Calculated properties

tetragonal ordered Hf0.5Zr0.5Se2 (I-4m2, No. 119), (100) facet, 10.5 Å thick film by HSE06 hybrid DFT -> theoretical band gap Eg 1.17 eV
tetragonal TaRe2 intermetallic (I4/mmm, No. 139), (110) facet, 6.7 Å thick film by DFT (PBEsol) -> theoretical band gap Eg 0.00 eV
cubic Mg2OsH6 (magnesium osmium hydride) (Fm-3m, No. 225), (111) facet, 11.5 Å thick film by HSE06@PBE -> theoretical band gap Eg 4.56 eV
Sb2Se3 (Pnma) by HSE06@PBE -> theoretical band gap Eg 1.19 eV [measured: band gap = 1.2 eV (orthorhombic)]
RbC2N3 (Pbcm), (100) surface, 8.6 Å film by HSE06@PBE -> theoretical band gap Eg 5.66 eV
monoclinic ordered WSe1.5S0.5 (Cm, No. 8) by HSE06@PBE -> theoretical band gap Eg 1.26 eV
RbF (Fm-3m), (001) surface, 5.5 Å film by HSE06@PBE -> theoretical band gap Eg 6.65 eV [measured: bulk RbF (cubic NaCl, Fm-3m): band gap = 10.0 eV]
rhombohedral GaAlBiScO6 (R3, No. 146) by GW (G0W0@PBE) -> theoretical band gap Eg 4.27 eV
FeB-type TiSi, (001) facet, 5.0 Å thick film by rev-vdW-DF2 -> theoretical band gap Eg 0.00 eV [measured: bulk TiSi (Pnma): band gap = 0 eV (metallic, no gap)]
BiSbSn2O7 (Imma) by DFT (PBE) -> theoretical band gap Eg 2.04 eV
orthorhombic GaAl2P2As (Imm2, No. 44) by HSE06@PBE -> theoretical band gap Eg 2.11 eV
SrAgSeF (P4/nmm), (100) surface, 6.3 Å film by HSE06@PBE -> theoretical band gap Eg 1.43 eV
monoclinic Nb5S8 (niobium sulfide) (C2/m, No. 12), free-standing 2D crystal, 2-layer by DFT-LDA -> theoretical band gap Eg 0.00 eV
LuLaTe6 (Amm2), sheet, 2 layers by vdW-DF-C09 -> theoretical band gap Eg 0.00 eV
Al6As5P (P31m) by HSE06 hybrid DFT -> theoretical band gap Eg 2.47 eV
trigonal Sn2K2AsSb (P3m1, No. 156), (11-20) facet, 4.3 Å thick film by DFT (PBE) -> theoretical band gap Eg 0.67 eV